Crystal & Space group & Case & Method & Remark & ΔE$_f$ [eV] \\
\hline
Y4Sc2O9 & C2/m & neutral O vacancy (next to 3 Sc and 1 Y), 30-atom cell, from the pure elements & r²SCAN & - & 6.7 \\
Pb2STe & P-1 & neutral Pb vacancy (next to 3 S and 3 Te), 32-atom cell, from the pure elements & mBEEF & doubtful: it includes the strain energy of another functional's geometry & 1.6 \\
Al$_5$PAs$_2$Sb$_2$ & R3m & neutral antimony-on-arsenic antisite (site 1 of 2), 70-atom supercell, elemental reference states & HSE & doubtful: it includes the strain energy of another functional's geometry & 0.7 \\
Sr$_2$ZnIn$_2$ & C2/m & neutral zinc vacancy, 30-atom supercell, elemental reference states & r²SCAN & - & 1.1 \\
Hf3Cu6Ga5 & C2/m & neutral Ga vacancy (5-fold site), 28-atom cell, from the pure elements & MACE-MPA-0 (machine-learned potential) & - & 1.8 \\
RhPt$_4$Al$_5$ & P4/m & neutral nitrogen at an interstitial site, 30-atom supercell, elemental reference states & PET-OMAD-S (machine-learned potential) & doubtful: it relaxed to a cell whose proportions differ from the given one's by over 8% & 0.9 \\
ZrTeSe$_4$ & C2/m & neutral zirconium vacancy, 36-atom supercell, elemental reference states & SevenNet-l3i5+D3(BJ) (machine-learned potential) & doubtful: the cell, or its vacuum, may be too small for this result & 5.6 \\
Ti$_2$TaRu$_6$Al$_3$ & P$\bar{3}$m1 & neutral ruthenium vacancy (next to 4 Al, 3 Ta and 1 Ti), 36-atom supercell, elemental reference states & PET-OMAD-S (machine-learned potential) & - & 2.4 \\
Hf3Zr3PdSb2 & P31m & neutral Zr vacancy, 27-atom cell, from the pure elements & r²SCAN & - & 3.1 \\
MgPb$_4$S$_5$ & Immm & neutral lead vacancy (site 2 of 2), 30-atom supercell, elemental reference states & HSE & doubtful: it includes the strain energy of another functional's geometry & 2.5 \\
In$_3$Ga$_5$As$_8$ & P1 & neutral arsenic vacancy (site 7 of 8), 32-atom supercell, elemental reference states & r²SCAN & - & 3.6 \\
Sr$_4$CaAl$_9$ & R$\bar{3}$m & neutral oxygen at an interstitial site, 28-atom supercell, elemental reference states & r²SCAN & - & -4.6 \\